Calculated properties

CH3CH2OH* → CH3CHOH* + H* on Ru(0001) already carrying 11.8 × 10¹⁴ F adatoms/cm², 1.02 nm² cell by r²SCAN+rVV10//rev-vdW-DF2 (remark: the same calculation in rev-vdW-DF2 missed its lab check on clean surfaces' barriers; it binds differently on the clean surface) → energy of the transition state less that on the clean surface, both relative to the gas 0.35 eV